Calculated properties

compound	space group	system	method	remark	surface energy γ [J/m2]
Ba9Sn11O30	P1	(110) surface	r²SCAN	-	1.22
triclinic Sr10As2Se7	#2	(010) facet	r²SCAN	-	0.78
Ti3Ta5Ir8Cu3Si8	Amm2	(031) surface	r²SCAN	may be polar	2.16
tetragonal CdZn2F6	#136	(100) facet	r²SCAN	-	0.60
orthorhombic AgTi2O5	#63	(010) facet	r²SCAN	-	0.55
Bi3AsTe3	P21/m	(201) surface	r2SCAN+rVV10	-	0.30
Cd4SeS3	Pmn21	(120) surface	r2SCAN+rVV10	-	0.51
orthorhombic SiAs2O5	#36	(110) facet	r²SCAN	-	0.03